{"compound": "CdZnSnO4", "space_group": "Imma", "method": "DFT-PBEsol", "remark": "doubtful", "hole mass (harmonic mean over directions) [m_e]": 1.923}
{"compound": "titanium(IV) oxide(B)", "space_group": "C2/m", "system": "uniaxial strain ε = +1.2% along [010]", "method": "DFT-PBE", "hole mass (harmonic mean over directions) [m_e]": 3.623, "energy relative to the unstrained cell [meV/atom]": 1.142, "uniaxial stress, positive in tension [GPa]": 2.667, "measured": "unstrained TiO2 (anatase, I41/amd): hole mass 0.8 m_e"}
{"compound": "Mg2SnSiO6", "space_group": "R3", "system": "+3% strain along the [0001] axis, no transverse cell relaxation", "method": "DFT-PBEsol", "remark": "doubtful", "hole mass (harmonic mean over directions) [m_e]": 2.173}
{"compound": "Ga5P2As3", "space_group": "I-4m2", "system": "-0.5% uniaxial strain along [100]", "method": "DFT-PBE", "hole mass (harmonic mean over directions) [m_e]": 0.112, "energy relative to the unstrained cell [meV/atom]": 0.246, "uniaxial stress, positive in tension [GPa]": -0.581}
{"compound": "Sc4InN5", "space_group": "R-3m", "method": "DFT (LDA)", "hole mass (harmonic mean over directions) [m_e]": 0.381}
{"compound": "Mg6CdZnS8", "space_group": "Cmmm", "method": "DFT-r2SCAN", "hole mass (harmonic mean over directions) [m_e]": 0.480}
{"compound": "InAlN2", "space_group": "Pmn21", "system": "+3% (001) biaxial strain", "method": "PBE+D3(BJ)", "hole mass (harmonic mean over directions) [m_e]": 0.425}
{"compound": "Pb2InTaO6 (lead indium tantalate)", "space_group": "I4/m", "method": "DFT-r2SCAN", "hole mass (harmonic mean over directions) [m_e]": 0.998}
{"compound": "CsPbI3 (caesium lead triiodide)", "space_group": "I4/mcm", "system": "+3.6% strain along the [100] axis, no transverse cell relaxation", "method": "AM05", "hole mass (harmonic mean over directions) [m_e]": 0.227, "energy relative to the unstrained cell [meV/atom]": 3.741, "uniaxial stress, positive in tension [GPa]": 0.656}
{"compound": "In4GaAl2P7", "space_group": "R3m", "system": "+3% uniaxial strain along [11-20]", "method": "DFT-PBE", "hole mass (harmonic mean over directions) [m_e]": 0.184, "energy relative to the unstrained cell [meV/atom]": 6.148, "uniaxial stress, positive in tension [GPa]": 2.728}
{"compound": "LaBiGa2O6", "space_group": "P4/mmm", "method": "DFT-PBE", "remark": "doubtful", "hole mass (harmonic mean over directions) [m_e]": 1.311}
{"compound": "LiZn2InS4", "space_group": "I-42m", "system": "external pressure of 0.5 GPa", "method": "DFT (LDA)", "hole mass (harmonic mean over directions) [m_e]": 0.446}
{"compound": "Na2TaNbO6", "space_group": "R-3", "method": "DFT-PBE", "remark": "doubtful", "hole mass (harmonic mean over directions) [m_e]": 3.567}
{"compound": "ScAgBr4", "space_group": "P2/m", "system": "uniaxial strain ε = -0.8% along [001]", "method": "vdW-DF-C09", "hole mass (harmonic mean over directions) [m_e]": 0.952, "energy relative to the unstrained cell [meV/atom]": 0.178, "uniaxial stress, positive in tension [GPa]": -0.266}
{"compound": "ScYAl2N4", "space_group": "P4/mmm", "method": "DFT (LDA)", "hole mass (harmonic mean over directions) [m_e]": 0.262}
{"compound": "La2LuAlO6", "space_group": "C2/m", "system": "uniaxial strain ε = +1.6% along [001]", "method": "DFT (LDA)", "hole mass (harmonic mean over directions) [m_e]": 1.298, "energy relative to the unstrained cell [meV/atom]": 2.561, "uniaxial stress, positive in tension [GPa]": 4.352}